DFT results

With ωB97M-V//ωB97X-D3(BJ), we obtain for the gas-phase ion-pair formation e⁻ + RhH(PF3) → RhH⁺ + PF3⁻ + e⁻ (remark: not checked against measurements; unsure, as CCSD(T) disagrees) a thermochemical threshold energy at 0 K of 10.54 eV.
With ωB97M-V//ωB97X-D3(BJ), we obtain for the dissociative attachment process e + InBr2 → Br⁻ + InBr in the gas phase (remark: not checked against measurements) a thermochemical threshold energy at 0 K of -1.85 eV.
With ωB97M-V//ωB97X-D3(BJ), we obtain for dissociative ionization of gas-phase MnH(CO)3 by electron impact to give Mn(CO)3⁺ + H + 2e⁻ (remark: not checked against measurements; a ground state's spin is unsure) a thermochemical threshold energy at 0 K of 8.83 eV.
Calculations on the gas-phase dissociative electron attachment e⁻ + nBuNH2 → NH2CH2CH2⁻ + C2H5 (parent molecule: butylamine) with r²SCAN-D4//ωB97X-D3(BJ) (remark: not checked against measurements) yield a thermochemical threshold energy at 0 K of 3.24 eV.
With B2GP-PLYP-D3(BJ)//ωB97X-D3(BJ), we obtain for In–O bond scission on electron attachment to gas-phase InO giving In⁻ and neutral O (remark: not checked against measurements; an atom's spin-orbit lowering may be too small) a thermochemical threshold energy at 0 K of 3.06 eV.
Calculations on the gas-phase DI process e⁻ + TiCl3(NC4H8) → 2e⁻ + TiCl3⁺ + NC4H8 (ligand: pyrrolidino) with PBE0-D3(BJ)//ωB97X-D3(BJ) (remark: not checked against measurements) yield a thermochemical threshold energy at 0 K of 11.96 eV.
Calculations on the gas-phase ion-pair formation e⁻ + NbO2Br → NbO2⁺ + Br⁻ + e⁻ with r²SCAN-D4//ωB97X-D3(BJ) (remark: not checked against measurements) yield a thermochemical threshold energy at 0 K of 8.68 eV.
Calculations on the gas-phase dissociative electron attachment e⁻ + Zr(CH2tBu)Cl3 → Zr(CH2tBu)Cl2 + Cl⁻ with B2GP-PLYP-D3(BJ)//ωB97X-D3(BJ) (remark: not checked against measurements) yield a thermochemical threshold energy at 0 K of 1.67 eV.